DFT results

At the r2SCAN level, orthorhombic Ca4Ni3Zn [Pmm2] shows an optical absorption per unit volume of a small spherical particle in water between 400 and 700 nm of 22 μm²/μm³ and an optical absorption per unit volume of a small spherical particle in water between 700 and 1350 nm of 7.4 μm²/μm³.

According to r2SCAN, hexagonal Y3Pt2CuIn3 [P-62m] has a heat of formation of -0.9 eV/atom.

According to r²SCAN+rVV10 shifted to the HSE06 gap, C12H32Au2Cl8N2O6 [P-1] has a refractive index extrapolated to infinite wavelength of 1.73, an electronic contribution to the dielectric constant of 3.00, an index of refraction at 589 nm of 1.78, an optical anisotropy Δn in the long-wavelength limit of 0.215, a birefringence at 589 nm of 0.268 and a lowest photon energy with direct absorption coefficient α_dir ≥ 1 μm⁻¹ of 2.72 eV.

At the r2SCAN level, rhombohedral ScBe3As3 [R-3] shows a principal component of the electric field gradient at the scandium site of -0.018 ×10²¹ V/m², an EFG asymmetry (Sc) of 0.00, a magnitude of the Sc quadrupole coupling constant of 0.095 MHz, a highest NQR transition frequency for Sc of 0.020 MHz, a principal component of the electric field gradient at the beryllium site of -0.127 ×10²¹ V/m² and an EFG asymmetry (Be) of 0.09.